When RaGa$_2$Sb$_2$O$_7$ (R32) is calculated with DFT (r2SCAN), the E above hull is 0.0 meV per atom, the E$_{coh}$ is 4.69 eV atom⁻¹, the ρ$_{calc}$ is 5.34 g/cc and the formation energy per atom including spin-orbit coupling is -2.006 eV atom⁻¹.
When LiCe$_5$S$_8$ (I$\bar{4}$) is calculated with DFT (r2SCAN), the theoretical min. direct gap is 0.77 eV.
When AcBiOSe$_2$ (P4/nmm) is calculated with r2SCAN+rVV10, the electron occupation of the 6s subshell per bismuth atom is 1.9, the Bi 6s-band center vs. VBM (occupied states) is -10.33 eV, the electron occupation of the 6p subshell per bismuth atom is 2.1, the Bi 6p-band center vs. VBM (occupied states) is -3.04 eV, the electron occupation of the 6d subshell per actinium atom is 1.2 and the Ac 6d-band center vs. VBM (occupied states) is -2.22 eV.
When Rb$_3$Ag$_2$HP$_4$O$_{14}$ (P$\bar{1}$) is calculated with DFT (r2SCAN), the electron effective mass for density of states calculations is 11 m_e, the electron effective density of states (Nc) at 300 K is 9.6e+20 per cm³, the energy separation to the next conduction band of the same spin is 0.00 eV, the effective hole mass is 3.4 m_e, the density-of-states mass m$_d$* for holes is 11 m_e and the N$_V$ (300 K) is 9.1e+20 per cm³.
When CaFe$_2$AsN (Cmcm) is calculated with DFT (r2SCAN), the nearest-neighbour Fe–N distance is 1.82 angstrom, the nearest-neighbour Fe–As distance is 2.43 angstrom and the nearest-neighbour Ca–N distance is 2.59 angstrom.
We ran DFT (r2SCAN) on Sc$_4$Zn$_3$Ge (R$\bar{3}$m) and found that its nearest-neighbour Sc–Zn distance is 2.77 angstrom and its nearest-neighbour Sc–Ge distance is 2.86 angstrom.
We ran DFT (r2SCAN) on RbSr2IO6 (R-3) and found that its electron effective mass for density of states calculations is 0.57 m_e, its electron effective density of states (Nc) at 300 K is 1.1e+19 per cm³, its energy separation to the next conduction band is 1.91 eV, its effective hole mass is 4.3 m_e, its density-of-states mass m$_d$* for holes is 8.2 m_e and its N$_V$ (300 K) is 5.9e+20 per cm³.
When AcAg$_2$BS$_4$ (I222) is calculated with r2SCAN+SOC, the valence-band spin splitting is 0.00 meV, the valence-band spin-splitting coefficient α is 0.06 eV Å, the spin-splitting energy ΔE (CB) is 2 meV and the spin-splitting parameter α of the conduction band is 0.09 eV Å.
We ran r2SCAN shifted to the HSE06 gap on CsNpOsO6 (Imma) and found that its a-axis refractive index at 589 nm is 4.06, its RI at 589 nm (along b) is 2.85 and its n (E ∥ c, λ = 589 nm) is 2.99.
When Cs3Rb2PuO6 (C2/m) is calculated with hybrid DFT (HSE06), the theoretical min. direct gap is 3.47 eV.
We ran DFT (r2SCAN) on Hg$_3$AsS$_4$Br (P6$_3$mc) and found that its E above hull is 8 meV per atom, its E$_{coh}$ is 2.22 eV atom⁻¹, its ρ$_{calc}$ is 6.26 g/cc and its formation energy per atom including spin-orbit coupling is -0.293 eV atom⁻¹.
We ran r2SCAN shifted to the HSE06 gap on NaSn2(PO4)3 (R-3c) and found that its RI at 589 nm (polarization ⊥ c) is 1.60 and its n (E ∥ c, λ = 589 nm) is 1.61.